MACE-MPA-0 (machine-learned potential) predicts that MnZnGa4O8 (space group F-43m) has a Hill shear modulus of 62.53 GPa, a VRH-averaged elastic modulus E of 166.3 GPa, a frequency of the highest optical mode at Γ in the computed cell of 668.6 cm-1, an excess enthalpy over a mechanical mixture of Fd-3m ZnGa₂O₄ and Fd-3m MnGa₂O₄ of 9.479 meV per atom, a ν_VRH of 0.330 and a longitudinal wave speed c_L in a polycrystal of 6.610 km/s. PET-MAD-S 1.6 (machine-learned potential) predicts that IrRh₃Cu₃ (space group P6₃/m) has an average volume per atom of 13.0 Å³ per atom. DFT (PBEsol) gives the (101) surface of PdAgSn4 (space group P4/mmm) (3.8 Å film) (remark: doubtful) an electronic density of states near the Fermi level (within about 0.2 eV) of 0.556 states/eV per atom. vdW-DF-C09 gives orthorhombic perovskite CaCrO₃ (remark: not the ground state) a magnetic moment per atom of 0.40 μB/atom. HSE06 hybrid DFT predicts that the (110) surface of Ti4CoZn3 (space group P4/mmm) (6.4 Å film) has an electronic density of states near the Fermi level (within about 0.2 eV) of 0.381 states/eV per atom, a spin polarization P close to the Fermi level of -44.81 % and a maximum site-projected spin moment of 1.895 μ_B. DFT-LDA predicts that a neutral Te vacancy defect (Vac_Te) (next to 4 Zn) in MgZn₂Te₃ (space group I-4m2) (30-atom host supercell) has a calculated largest spacing between adjacent energy levels near the Fermi level of 1.524 eV and a calculated HOMO-LUMO gap of 1.524 eV. SOGGA gives a (001) slab of In₂ZrCl₆ (space group C2/m) (film 22.9 angstroms in thickness) (remark: doubtful: it includes the strain energy of another functional's geometry) a surface energy of 0.02 J m-2. r2SCAN meta-GGA gives Co8InGaAl6 (space group Fmmm) a density ρ of 7.224 g/cm3, a mean nearest-neighbour distance of 2.445 Å, a lattice parameter along the a axis of 5.732 Å, a b-axis lattice constant of 8.107 Å, a length of lattice vector c of 16.18 Å and a mean separation ⟨d⟩ between gallium and its 8 closest neighbors of 2.496 Å. DFT (PBEsol) gives In-site Zn (Zn_In) (next to 3 As and 1 P) in In₂Ga₃P₂As₃ (space group Cm) (1 of 6 replaced) an energy of substitution of 0.05 eV. rVV10 predicts that Sb-site Sn (Sn_Sb) (site 2 of 3) in Ge₂BiSb₃Te₈ (space group Cm) (1 of 9 replaced) has an energy of substitution of -0.25 eV. r2SCAN meta-GGA predicts that Fe substituting for Zn (next to 4 Se) in HgZn2Se2Te (space group P3m1) (1 in 8) has a maximum site-projected spin moment of 3.470 μ_B. BEEF-vdW gives Fe₆IrPtAl₈ (space group I4/mmm) an electronic density of states near the Fermi level (within about 0.4 eV) of 0.822 states/eV per atom, a spin polarization P close to the Fermi level of -46.77 % and a maximum site-projected spin moment of 0.723 μ_B. r2SCAN meta-GGA gives Ca-site Eu (Eu_Ca) in CaMg₈Pd₄ (space group C2/m) (1 of 4 replaced) an electronic density of states near the Fermi level (within about 0.4 eV) of 0.487 states/eV per atom, a spin polarization P close to the Fermi level of 19.28 %, a net spin magnetization integrated over the cell of 7.721 μ_B and a maximum site-projected spin moment of 6.954 μ_B. DFT (PBEsol) predicts that neutral antisite Ti on the Mo sublattice (Ti_Mo) (site 4 of 4) in TiNbMo₆ (space group Amm2) (vs. pure elements, 32 atoms/cell) has an energy of formation of -0.03 eV. WC gives a (010) slab of lead sulfide (space group P2₁/m) (film 8.0 angstroms in thickness) an ionisation energy of 4.66 eV. In experiments on PbS (Fm-3m), the ionisation energy is 5 eV (photoemission threshold). HSE06 hybrid DFT gives TaNb₃O₈F₄ (space group Pmm2) an excess enthalpy over a mechanical mixture of Imma TaO₂F and Imma NbO₂F of -0.763 meV per atom.